{"compound": "Tl3PBr6", "space_group": "Fm-3m", "method": "PBE", "formation enthalpy [eV/atom]": -0.65}
{"compound": "Bi2Cs3Br9", "space_group": "P-3m1", "method": "r²SCAN", "average high-frequency dielectric constant": 3.698, "mean long-wavelength refractive index": 1.923, "signed birefringence (nε − nω)": -0.003}
{"compound": "InNa5Ge2", "space_group": "P21/m", "system": "under uniaxial strain of +0.8% in the [100] direction", "method": "PBEsol", "energy difference ΔE with respect to the unstrained lattice [meV per atom]": 0.092, "σ_uniaxial (tensile > 0) [GPa]": 0.183}
{"compound": "Al3Cu", "space_group": "C2/m", "method": "PBEsol", "frequency of the lowest Γ-point optical mode (negative values denote imaginary frequencies) [cm⁻¹]": 102.8}
{"compound": "Zr2CN", "space_group": "P4/mmm", "system": "P4/mmm order with 22% unlike pairs", "method": "RPBE", "remark": "doubtful: it includes the strain energy of another functional's geometry", "formation enthalpy [eV/atom]": -1.27}
{"compound": "Zn2HgBeTe4", "space_group": "C2", "system": "under biaxial strain of +2.4% in the (001) plane", "method": "PBE+D3(BJ)", "atomic volume [Å³ per atom]": 29.7}
{"compound": "AlScO3", "space_group": "R3c", "method": "MACE-MPA-0+D3(BJ) (machine-learned potential)", "compression modulus [GPa]": 183, "experiment": "AlScO3 (orthorhombic perovskite, Pnma): bulk modulus = 218 GPa (298 K)"}
{"compound": "CsH2PO4", "space_group": "P21/m", "system": "under biaxial strain of -1.5% in the (001) plane", "method": "revPBE+D3(BJ)", "electron effective mass [m_0]": 0.47}